Computed values

Task: estimate the MACE-MPA-0 (machine-learned potential) result for a neutral gold-on-indium antisite defect (Au_In) in cubic Au2CaIn [No. 225] (32 atoms per supercell, pure elements as reference).
Answer: defect formation enthalpy ΔH_f 0.3 eV

Task: estimate the PBEsol result for a neutral missing tin atom (V_Sn) (next to 6 Te) in triclinic Ge3SSn3Te5 [No. 1] (24 atoms per supercell, pure elements as reference).
Answer: defect formation enthalpy ΔH_f 0.7 eV

Q: What does WC give for a neutral Si-on-Au antisite in BaAu2SiSe4 [I222] (32-atom cell, from the pure elements) (remark: doubtful: it includes the strain energy of another functional's geometry)?
A: The defect formation enthalpy ΔH_f is 1.4 eV.

Q: What does r2SCAN give for a neutral Ta vacancy in Ba3SrTa2O9 [P63/m] (30-atom cell, from the pure elements) (remark: doubtful: the cell, or its vacuum, may be too small for this result)?
A: The defect formation enthalpy ΔH_f is 17.9 eV.

Q: What does PBEsol give for a neutral missing carbon atom (V_C) (next to 3 Hf, 2 Nb and 1 Ti) in monoclinic C4Hf2NbTi [No. 10] (32 atoms per supercell, pure elements as reference)?
A: The defect formation enthalpy ΔH_f is 1.0 eV.

Q: What does PET-OMat-S+D3(BJ) (machine-learned potential) give for a neutral Al-on-Ga antisite in GaAlS3 [Pnma] (40-atom cell, from the pure elements)?
A: The defect formation enthalpy ΔH_f is -1.0 eV.

Task: estimate the r²SCAN+rVV10 result for a neutral missing yttrium atom (V_Y) in hexagonal Al3NiY3Zn2 [No. 189] (27 atoms per supercell, pure elements as reference).
Answer: defect formation enthalpy ΔH_f 3.7 eV

Task: estimate the HSE06 result for a neutral arsenic-on-indium antisite defect (As_In) (site 2 of 3) in trigonal AlAsIn3N3 [No. 156] (32 atoms per supercell, pure elements as reference) (remark: doubtful: it includes the strain energy of another functional's geometry).
Answer: defect formation enthalpy ΔH_f 2.7 eV

Task: estimate the HSE06 result for a neutral Hg vacancy (site 4 of 4) in Hg2Zn2SeTe3 [Pm] (32-atom cell, from the pure elements) (remark: doubtful: it includes the strain energy of another functional's geometry).
Answer: defect formation enthalpy ΔH_f 1.9 eV

Q: What does HSE06 give for the neutral selenium self-interstitial (Se_i) in tetragonal Cu6MnSe8W [No. 115] (32 atoms per supercell, pure elements as reference) (remark: doubtful: it includes the strain energy of another functional's geometry)?
A: The defect formation enthalpy ΔH_f is 1.1 eV.

Q: What does HSE06 give for a neutral missing titanium atom (V_Ti) (next to 2 Bi and 10 Ti) in tetragonal BiTi7 [No. 139] (32-atom simulation cell, Bi-rich chemical potentials) (remark: doubtful: it includes the strain energy of another functional's geometry)?
A: The defect formation enthalpy ΔH_f is 1.9 eV.

Task: estimate the optB86b-vdW result for a neutral missing niobium atom (V_Nb) in rhombohedral B2CaNbO6 [No. 148] (40 atoms per supercell, pure elements as reference) (remark: doubtful: it includes the strain energy of another functional's geometry).
Answer: defect formation enthalpy ΔH_f 5.4 eV

Q: What does SCAN+rVV10 give for a neutral missing aluminum atom (V_Al) (site 2 of 3) in monoclinic Al3GaIn4N8 [No. 8] (32 atoms per supercell, pure elements as reference) (remark: doubtful: it includes the strain energy of another functional's geometry)?
A: The defect formation enthalpy ΔH_f is 9.1 eV.

Q: What does r2SCAN give for a neutral Ta-on-Fe antisite in HfTaFe4 [F-43m] (24-atom cell, from the pure elements)?
A: The defect formation enthalpy ΔH_f is 0.8 eV.

Task: estimate the HSE06 result for a neutral tungsten-on-niobium antisite defect (W_Nb) in trigonal Co4NbW [No. 164] (36 atoms per supercell, pure elements as reference) (remark: doubtful: it includes the strain energy of another functional's geometry).
Answer: defect formation enthalpy ΔH_f 0.7 eV

Q: What does LDA give for the neutral palladium self-interstitial (Pd_i) in rhombohedral Pd2Te3 [No. 166] (35-atom simulation cell, Pd-rich chemical potentials) (remark: doubtful: it includes the strain energy of another functional's geometry)?
A: The defect formation enthalpy ΔH_f is -0.7 eV.

Task: estimate the TPSS result for a neutral missing arsenic atom (V_As) (site 4 of 6) in triclinic Al2As3In [No. 1] (24 atoms per supercell, pure elements as reference) (remark: doubtful: it includes the strain energy of another functional's geometry).
Answer: defect formation enthalpy ΔH_f 2.3 eV

Task: estimate the PBEsol result for a neutral Rb vacancy in CsRbCdHgSb2 [P3m1] (24-atom cell, from the pure elements).
Answer: defect formation enthalpy ΔH_f 2.2 eV

Task: estimate the MACE-MPA-0 (machine-learned potential) result for a neutral missing calcium atom (V_Ca) in rhombohedral Ca3GeN3 [No. 148] (28 atoms per supercell, pure elements as reference).
Answer: defect formation enthalpy ΔH_f 3.1 eV

Q: What does HSE06 give for a neutral Pd vacancy in a sheet of Pt3PdSe8 (48-atom cell, from the pure elements)?
A: The defect formation enthalpy ΔH_f is 3.3 eV.

Task: estimate the PET-OMat-S (machine-learned potential) result for a neutral tellurium-on-molybdenum antisite defect (Te_Mo) (site 2 of 2) in triclinic Mo2Te8VW [No. 1] (24 atoms per supercell, pure elements as reference) (remark: doubtful: it includes the strain energy of another functional's geometry).
Answer: defect formation enthalpy ΔH_f 2.9 eV

Q: What does rev-vdW-DF2 give for a neutral tantalum-on-molybdenum antisite defect (Ta_Mo) (site 2 of 2) in orthorhombic Mo2NbS8Ta [No. 25] (24 atoms per supercell, pure elements as reference) (remark: doubtful: it includes the strain energy of another functional's geometry)?
A: The defect formation enthalpy ΔH_f is -0.9 eV.

Task: estimate the AM05 result for a neutral Se vacancy in Pb4SSeTe2 [R-3m] (32-atom cell, from the pure elements) (remark: doubtful: it includes the strain energy of another functional's geometry).
Answer: defect formation enthalpy ΔH_f 2.5 eV

Q: What does BEEF-vdW give for a neutral nickel-on-silicon antisite defect (Ni_Si) in tetragonal Hf2NiSi2 [No. 127] (30 atoms per supercell, pure elements as reference) (remark: doubtful: it includes the strain energy of another functional's geometry)?
A: The defect formation enthalpy ΔH_f is 0.7 eV.